First-principles data

[WC] VNiSi (F-43m), neutral V vacancy, 24-atom cell, from the pure elements (remark: doubtful: it includes the strain energy of another functional's geometry): defect formation energy = 0.65 eV
[PBEsol] Sn2Cd2Ni3 (C2/m, No. 12): DOS within ~0.4 eV of E_F = 0.609 states/eV per atom
[rVV10] ordered GeS0.5Se0.25Te0.25 (Pm, No. 6), I atom occupying a Te lattice site (ITe), 1 in 4: substitutional energy = 0.08 eV
[PET-OMat-S (machine-learned potential)] RuNiGaAl (P4mm): VRH shear modulus G = 81.92 GPa, E_VRH = 211.5 GPa, elastic constant C11 = 246.8 GPa, elastic constant C12 = 130.7 GPa, elastic constant C13 = 120.6 GPa, elastic constant C33 = 280.5 GPa